Calculated properties

formula	system	functional	remark	Hf 4f binding energy relative to gas-phase HfF4 (solid referenced to the Fermi level, gas to the vacuum level) [eV]
TiN(001)/monoclinic HfO2(010)/TiN(001) capacitor with excess oxygen (7.5 atoms/nm²)	Hf atom (bonded to 5 O at 1.99 to 2.13 Å; 2.1 Å from the defect's centre; 3.1 Å into the monoclinic HfO2(010) from the electrode's outer plane) at an O vacancy (1.6 Å into the monoclinic HfO2(010) from the electrode's outer plane) in a stack	r2SCAN ΔSCF	atoms' shifts narrowly missed their lab check; one small model of the interface; a lower structure may be missing; a final state screened by an electron from the metal, up to 1 eV under the poorly screened one; the oxide's binding energies are probably too high	-8.65